DFT results

Within r²SCAN+rVV10, LuTc2SiC (space group Immm) is found to have a r2SCAN+rVV10 work of adhesion to GaN(10−10) of 2.05 J/m², an excess energy per unit area of the interface with GaN(10−10) (r²SCAN with rVV10 nonlocal correlation) of 2.49 J/m² and a wetting ratio Wad/2γ with GaN(10−10) (r²SCAN+rVV10) of 0.42.
Within r²SCAN+rVV10, beta-zirconium monosilicide (space group Cmcm) is found to have a r2SCAN+rVV10 work of adhesion to GaN(10−10) of 2.10 J/m², an excess energy per unit area of the interface with GaN(10−10) (r²SCAN with rVV10 nonlocal correlation) of 1.81 J/m² and a wetting ratio Wad/2γ with GaN(10−10) (r²SCAN+rVV10) of 0.58.
η-Hf3N2 (partner: GaN(10-10), face: (0 0 1)) was studied in r²SCAN+rVV10, where its r2SCAN+rVV10 work of adhesion to GaN(10−10) equals 3.89 J/m².
ordered CaGe0.75Si0.25 (space group Pm) (partner: GaN(10-10)) was studied in r²SCAN+rVV10, where its r2SCAN+rVV10 work of adhesion to GaN(10−10) equals 2.13 J/m² and its wetting ratio Wad/2γ with GaN(10−10) (r²SCAN+rVV10) equals 1.32.
NbMo2BC (space group Cmcm) (partner: GaN(10-10), face: (0 1 0)) was studied in r²SCAN+rVV10, where its r2SCAN+rVV10 work of adhesion to GaN(10−10) equals 3.05 J/m², its wetting ratio Wad/2γ with GaN(10−10) (r²SCAN+rVV10) equals 0.41 and its excess energy per unit area of the interface with GaN(10−10) (r²SCAN with rVV10 nonlocal correlation) equals 2.76 J/m².